With DFT (r2SCAN), we obtain for Cu4Ga4Sr3 (Immm) an average net Bader charge per Sr atom of 1.37 e, an average net Bader charge per Cu atom of -0.54 e and an average net Bader charge per Ga atom of -0.49 e.
Calculations on Ca2LaPdSr (P4/mmm) with DFT (r2SCAN) (remark: metallic, and in good metals electrons carry most of the heat) yield a bulk/shear modulus ratio of 1.81, a speed of longitudinal sound waves of 3.76 km/s, a transverse wave speed c_T of 2.12 km/s, a v_m of 2.36 km/s, a Debye temp. of 207 K and a glass limit of κ_lat of 0.39 W m⁻¹ K⁻¹.
With DFT (r2SCAN), we obtain for C3Hf4S3Sc2 (C2/c) an avg. Bader vol. (Sc) of 9.7 Å3, an avg. Bader vol. (Hf) of 12.3 Å3, an avg. Bader vol. (C) of 15.5 Å3 and an avg. Bader vol. (S) of 21.5 Å3.
Calculations on BaMgS2 (P4/nmm) with r2SCAN+rVV10 yield a number of 5p electrons per barium atom in filled states of 6.0, an occupied Ba 5p band centre relative to the VBM of -12.65 eV, a number of 3p electrons per sulfur atom in filled states of 5.5 and an occupied S 3p band centre relative to the VBM of -1.91 eV.
With DFT (r2SCAN), we obtain for AuGa4Pd3Sr2 (P-4m2) a L* value of 88, a CIELAB a* of -2, a b* of 6 and a colour coordinate C* (CIELAB) of 7.
Calculations on RuZr5 (C2/m) with DFT (r2SCAN) yield an elastic stiffness constant C46 of -13.4 GPa.
With DFT (r2SCAN), we obtain for HfN4Sc2Zr (P2/m) an elastic stiffness constant C44 of 183 GPa, an elastic stiffness constant C55 of 182 GPa, an elastic stiffness constant C66 of 181 GPa, an elastic stiffness constant C15 of -9.7 GPa, an elastic stiffness constant C25 of 10.1 GPa and an elastic stiffness constant C35 of 0.2 GPa.
Calculations on LaCm3O4Cl4 (Amm2) with r2SCAN shifted to the HSE06 gap yield a photon energy at which the direct absorption coefficient reaches 1 μm⁻¹ of 5.80 eV, a theoretical optical absorption onset relative to E_g of 0.29 eV, a photon energy at which the direct absorption coefficient reaches 10 μm⁻¹ of 6.04 eV, an α_direct at λ = 589 nm of 0.00 per μm and an ideal solar cell efficiency η (thickness L = 0.5 μm, direct absorption) of 0.0 %.
Calculations on As3Sc4Se (Cmmm) with DFT (r2SCAN) yield an unscreened intraband plasma energy of 3.83 eV, a position of the lowest plasmon resonance of 17.74 eV, an α_s (opaque sample) of 61 %, a visible transmittance T_vis at a film thickness of 10 nm of 39 %, a spectral width of the hyperbolic regime of 0.00 eV and a mean imaginary dielectric constant ε₂ due to interband transitions at wavelengths of 800 to 2500 nm of 3.8.
With r2SCAN+rVV10 shifted to the HSE06 gap, we obtain for C22H28Ag2N4O10S2 (P-1) a photon energy at which the direct absorption coefficient reaches 1 μm⁻¹ of 3.51 eV, a theoretical optical absorption onset relative to E_g of 0.30 eV, a photon energy at which the direct absorption coefficient reaches 10 μm⁻¹ of 4.28 eV, an α_direct at λ = 589 nm of 0.00 per μm and an ideal solar cell efficiency η (thickness L = 0.5 μm, direct absorption) of 1.5 %.
Calculations on Bi4F13Fr (I-4) with DFT (r2SCAN) yield a theoretical lowest direct bandgap of 5.74 eV, a theoretical band-gap energy (incl. SOC) of 4.82 eV and a theoretical SOC-corrected minimum direct gap of 4.94 eV.
With DFT (r2SCAN), we obtain for Ni2Ru2Ir (P21/m) a number of 3d electrons per nickel atom in filled states of 8.8, a mean energy of the filled nickel 3d states measured from the Fermi level of -2.09 eV, a number of 4d electrons per ruthenium atom in filled states of 7.2, a mean energy of the filled ruthenium 4d states measured from the Fermi level of -3.46 eV, a number of 5d electrons per iridium atom in filled states of 7.8 and a mean energy of the filled iridium 5d states measured from the Fermi level of -4.18 eV.
With DFT (r2SCAN), we obtain for half-Heusler NiSbTi a Ti-site μ_spin magnitude (incl. SOC) of 0.45 Bohr magnetons.
Calculations on Hf2In5 (P4/mbm) with DFT (r2SCAN) yield a nearest-neighbour bond length d(Hf–In) of 3.04 angstrom and a shortest In–In distance of 3.06 angstrom.
With DFT (r2SCAN), we obtain for As2O6Rb2Sr (C2/m) an E_f of -2.00 eV atom⁻¹.
Calculations on Pd5Si (Cm) with DFT (r2SCAN) yield a theoretical electronic band gap of 0.00 eV.
With DFT (r2SCAN), we obtain for Al2BaS6Si (P1) a density of states effective mass for electrons of 0.46 m0, a N_C (300 K) of 7.8e+18 cm^-3, a splitting between the lowest and second-lowest conduction bands of 0.82 eV, a m_h* of 2.3 m0, a hole density-of-states effective mass of 3.8 m0 and a 300 K effective density of valence-band states N_V of 1.9e+20 cm^-3.
Calculations on BaBi2O4 (R-3m) with r2SCAN+rVV10 yield an average net Bader charge per Ba atom of 1.60 e, an average net Bader charge per Bi atom of 1.75 e and an average net Bader charge per O atom of -1.28 e.
With DFT (r2SCAN), we obtain for Sc4AsO2 (Cccm) a total magnetic moment per atom of 0.00 μB/atom.
With DFT (r2SCAN), we obtain for BIr3Mg3Zn2 (P-62m) a number of 5d electrons per iridium atom in filled states of 8.3, a mean energy of the filled iridium 5d states measured from the Fermi level of -2.93 eV, a number of 3d electrons per zinc atom in filled states of 10, a mean energy of the filled zinc 3d states measured from the Fermi level of -7.78 eV, a number of 2p electrons per boron atom in filled states of 2.7 and a mean energy of the filled boron 2p states measured from the Fermi level of -4.87 eV.
Calculations on AgCuSc2 (P4/mmm) with DFT (r2SCAN) yield an avg. Bader vol. (Sc) of 11.9 Å3, an avg. Bader vol. (Cu) of 23.6 Å3 and an avg. Bader vol. (Ag) of 26.7 Å3.
With DFT (r2SCAN), we obtain for MnV2S4 (C2/m) a number of 3d electrons per manganese atom in filled states of 5.3, an occupied Mn 3d band centre relative to the VBM of -3.18 eV, a number of 3d electrons per vanadium atom in filled states of 3.7, an occupied V 3d band centre relative to the VBM of -2.29 eV, a number of 3p electrons per sulfur atom in filled states of 4.8 and an occupied S 3p band centre relative to the VBM of -3.80 eV.
Calculations on Y8NiAl3 (P63mc) with DFT (r2SCAN) yield a nearest-neighbour bond length d(Y–Ni) of 2.68 angstrom and a nearest-neighbour bond length d(Y–Al) of 3.02 angstrom.
Calculations on CaSn5 (Cmmm) with DFT (r2SCAN) yield an absorption cross section per particle volume (C_abs/V) for a small sphere immersed in water, 400 to 700 nm of 11 μm²/μm³ and an absorption cross section per particle volume (C_abs/V) for a small sphere immersed in water, 700 to 1350 nm of 2.1 μm²/μm³.
Calculations on IrRuSi2Y (I-4m2) with DFT (r2SCAN) yield a number of 3p electrons per silicon atom in filled states of 2.8 and a mean energy of the filled silicon 3p states measured from the Fermi level of -4.10 eV.
With hybrid DFT (HSE06), we obtain for Ra2YNbO6 (Fm-3m) a theoretical electronic band gap of 4.48 eV.
Calculations on Ti3P-type GeLa3 (P4_2/n) with DFT (r2SCAN) yield a number of 5d electrons per lanthanum atom in filled states of 2.2, a mean energy of the filled lanthanum 5d states measured from the Fermi level of -1.22 eV, a number of 4f electrons per lanthanum atom in filled states of 0.1, a mean energy of the filled lanthanum 4f states measured from the Fermi level of -0.92 eV, a number of 4s electrons per germanium atom in filled states of 1.4 and a mean energy of the filled germanium 4s states measured from the Fermi level of -7.81 eV.
With r2SCAN shifted to the HSE06 gap with spin–orbit coupling, we obtain for Lu2PbS4 (Pnma) a theoretical optical absorption onset relative to E_g of 0.42 eV, a photon energy at which the direct absorption coefficient reaches 10 μm⁻¹ of 3.28 eV, an α_direct at λ = 589 nm of 0.00 per μm and an ideal solar cell efficiency η (thickness L = 0.5 μm, direct absorption) of 4.7 %.
With r2SCAN+rVV10, we obtain for MgS2O6·6H2O (P-1) an average net Bader charge per Mg atom of 1.78 e, an average net Bader charge per H atom of 0.64 e, an average net Bader charge per S atom of 3.31 e and an average net Bader charge per O atom of -1.34 e.
With DFT (r2SCAN), we obtain for Sr2Zn12Al5 (R-3m) an E_f of -0.18 eV atom⁻¹.
Calculations on GeNb2O6 (Cc) with hybrid DFT (HSE06) yield a theoretical lowest direct bandgap of 2.75 eV and a theoretical band-gap energy (incl. SOC) of 2.68 eV.
Calculations on FrInP2S7 (C2) with r2SCAN+rVV10 yield a distance to the convex hull of 0.0 meV per atom, a density of 3.55 g/cm^3 and a formation energy E_f calculated with spin–orbit coupling (SOC) of -0.665 eV atom⁻¹.